Within r2SCAN+D3(BJ), C4H8N2O2Se (space group P-1) (+3% uniaxial strain along [010], other dimensions held) is found to have a theoretical lowest direct bandgap of 2.751 eV. Within HSE06+D3(BJ), monoclinic C₉H₁₄Cl₆N₂O₄ (space group P2₁) is found to have a theoretical Eg of 5.55 eV. Nb8Co4SnSb3 (space group Cm) was studied in r2SCAN, where its near-Fermi-level density of states (DOS, window half-width ≈ 0.4 eV) equals 0.709 states/eV per atom. TlAlO2 (space group Ima2) (on the lattice of TlGaO2) was studied in r2SCANh, where its theoretical lowest direct bandgap equals 3.894 eV. Within rMS-RPBEl, monoclinic HfSTe (space group P2₁/m) (remark: doubtful: it includes the strain energy of another functional's geometry) is found to have a formation energy of -1.17 eV/atom. trigonal Mg₃Cd₂HgSe₆ (space group P3m1) (at 2 GPa) was studied in ωB97X, where its theoretical lowest direct bandgap equals 5.973 eV. Within PET-OMat-S (machine-learned potential), monoclinic Fe₃Pd₄ (space group C2/m) is found to have a Voigt–Reuss–Hill shear modulus of 41.21 GPa, a Young's modulus E in the Hill approximation of 112.8 GPa, a Poisson's ratio (Hill) of 0.368, a longitudinal wave velocity of the polycrystalline aggregate of 4.449 km s⁻¹, a transverse acoustic velocity vT in polycrystalline form of 2.030 km s⁻¹ and a Debye temperature ΘD from the average sound velocity of 282.2 K. cubic Nb₃Pd (space group Pm3̄n) was studied in r2SCAN, where its mean atomic volume equals 17.3 A^3/atom. orthorhombic SnPSe (space group Pnna) (-1% biaxial strain in the (001) plane) was studied in rev-vdW-DF2, where its strain energy per atom equals 1.193 meV/atom and its mean biaxial stress (tension positive) equals -0.690 GPa. Within PBEsol, trigonal Fe₃Al₂Ge (space group P3̄m1) is found to have a density of 7.143 g/cm^3, an average distance from each atom to its closest neighbor of 2.436 Å, an a-axis length of 4.009 Å, a c lattice constant of 4.913 Å and an average Ge-site bond length (8 nearest neighbors) of 2.442 Å. rhombohedral Ni₂Te₃ (space group R3̄m) (at 4.5 GPa) was studied in MS-PBEl, where its near-Fermi-level density of states (DOS, window half-width ≈ 0.2 eV) equals 0.531 states/eV per atom. MnFe5Pd2 (space group Pmmm) was studied in r2SCAN, where its near-Fermi-level density of states (DOS, window half-width ≈ 0.2 eV) equals 0.614 states/eV per atom, its spin polarisation of the electronic states near the Fermi level equals -55.48 % and its largest local spin magnetic moment μ_spin equals 3.849 μ_B. Within r2SCAN, Ba2SbAsO6 (space group Cm) is found to have a spectral reflectance at 589 nm of 18.74 %, a refractive index n (λ = 589 nm) of 2.285, a refractive index n (λ = 193 nm) of 2.175, an extinction coefficient k at 193 nm of 0.495 and an onset of the high-absorption region (α ≥ 10/μm) of 1.922 eV. CoNiAgCu (space group Pmm2) (-0.5% uniaxial strain along [001]) was studied in PBEsol, where its a-axis length equals 2.577 Å, its unit-cell parameter b equals 4.293 Å, its c lattice constant equals 4.437 Å, its density equals 9.777 g/cm^3, its average distance from each atom to its closest neighbor equals 2.509 Å and its shortest Cu–neighbor distance in the first coordination shell equals 2.562 Å. Within PBEsol, rhombohedral Hg₅Se₄Te (space group R3m) (-3% biaxial strain in the (0001) plane) is found to have a strain energy per atom of 13.94 meV/atom and a mean biaxial stress (tension positive) of -2.451 GPa. triclinic C₁₂H₁₂F₄CuN₂ (space group P1̄) was studied in rVV10 (remark: doubtful), where its average electron effective mass equals 4.15 m_e. Within r2SCAN, rhombohedral BeCd₃S₂Se₂ (space group R3m) is found to have a mean atomic volume of 24.2 A^3/atom. Within SevenNet-0 (machine-learned potential), cubic Ti₆In₂O (space group Fm3̄m) is found to have a formation energy of -0.73 eV/atom. trigonal ZrTa₅C₄ (space group P3m1) was studied in LDA, where its mean atomic volume equals 13.2 A^3/atom. tetragonal Ti₂ZrCo₃ (space group P4/mmm) (on the lattice of Hf2ZrCo3) was studied in PBEsol+SOC (remark: doubtful), where its total magnetic moment per atom equals 0.36 μB per atom. monoclinic Ti₃NbMn₄ (space group C2/m) was studied in PBEsol, where its bulk elastic modulus equals 210 GPa. rhombohedral In₂Ga₃N₅ (space group R3m) (+1% uniaxial strain along [11-20]) was studied in GFN1-xTB (tight binding), where its mean atomic volume equals 14.5 A^3/atom. orthorhombic MgIrRuNiC (space group Pmmm) was studied in LDA, where its bulk elastic modulus equals 243 GPa. tetragonal V₇Ru (space group I4/mmm) was studied in PBEsol, where its near-Fermi-level density of states (DOS, window half-width ≈ 0.2 eV) equals 1.084 states/eV per atom.